La3GaSi (space group P21/m), (010) surface, 7.3 Å film / HSEsol+SOC / WF 3.35 eV
tetragonal Ti2NbGe2 (titanium niobium germanide) (space group P4/mbm), (100) surface plane, 10.2 Å thick film / r2SCAN+D3(BJ) / WF 4.16 eV
trigonal B3P2As (space group P3m1), (11-20) surface plane, 4.9 Å thick film / WC (remark: doubtful) / WF 5.54 eV
monoclinic Rh-Cu-Al compound Rh2CuAl8 (space group C2/m), (010) surface plane, 20.4 Å thick film / OFR2 / WF 4.35 eV
tetragonal Ca-La-Zn compound CaLa4Zn5 (space group P4/mmm), (110) surface plane, 10.4 Å thick film / DFT-HSE06 / WF 2.97 eV
TiMoReS6, sheet / optB88-vdW / WF 5.70 eV
tetragonal LaSnSe (lanthanum tin selenide) (space group P4/nmm), (100) surface plane, 8.4 Å thick film / r2SCAN+SOC / WF 4.11 eV
Pt-In compound Pt4In, film, in (100) orientation,, slab thickness ca. 9 Å, Miller indices {310} referred to the underlying cubic lattice / optB86b-vdW / WF 5.21 eV
tetragonal Ca-Pd-Ag compound Ca4PdAg (space group P4/mcc), (110) surface plane, 10.4 Å thick film / HISS / WF 2.81 eV
Sc2Ag2C (scandium silver carbide), film, in (11-20) orientation,, thickness t ≈ 10 Å (ordered-cell indices), Lu substitution at the outermost Sc sites / DFT-HSE06 (remark: doubtful: this k-mesh is coarse for a metal) / WF 2.83 eV
RhCoCuAl3 (space group Amm2), (010) surface, 4.1 Å film / DFT-PBEsol / WF 4.76 eV
tetragonal Ag-Zn compound AgZn4 (space group I4/mmm), (001) surface plane, 9.6 Å thick film / DFT-r2SCAN / WF 4.28 eV
Zr8NO2, film, in (10-10) orientation,, thickness t ≈ 12 Å (ordered-cell indices), Se substitution at the outermost O sites / DFT-r2SCAN / WF 3.34 eV
orthorhombic Zr-Co-Al compound Zr2Co2Al (space group Immm), (100) surface plane, 6.0 Å thick film / DFT-r2SCAN / WF 4.27 eV
monoclinic NiFe2Se4 (nickel iron selenide) (space group C2/m), (001) surface plane, 10.4 Å thick film / DFT-r2SCAN (remark: doubtful) / WF 5.46 eV
hexagonal ScV2B6 (scandium vanadium boride) (space group P6/mmm), (10-10) surface plane, 18.1 Å thick film / DFT-PBEsol / WF 5.46 eV
Ta-Nb-Pt compound Ta5Nb4Pt, film, in (110) orientation,, roughly 9 Å in thickness, a {110} face of the cubic parent, outermost niobium substituted with vanadium / DFT-PBEsol / WF 4.62 eV
tetragonal Sr-Y-Rh compound SrY4Rh5 (space group P4/mmm), (110) surface plane, 4.8 Å thick film / DFT-PBEsol / WF 3.17 eV
tetragonal Sc2BiO (scandium bismuth oxide) (space group P4/nmm), (100) surface plane, 10.5 Å thick film / r2SCAN+rVV10 / WF 3.29 eV
tetragonal W-Ir-In compound WIr2In (space group P4/mmm), (110) surface plane, 4.0 Å thick film / DFT-r2SCAN / WF 4.73 eV
InSbTe2, freestanding sheet / DFT-PBEsol / WF 4.00 eV
ZrPd2In (space group Fm-3m), (110) surface, 9.2 Å film / DFT-PBEsol / WF 4.02 eV
V2Rh3 (space group Immm), (110) surface, 6.5 Å film / r2SCAN+SOC / WF 4.83 eV
ScRh3 (space group Pm-3m), (311) surface, 4.7 Å film / DFT-r2SCAN / WF 4.47 eV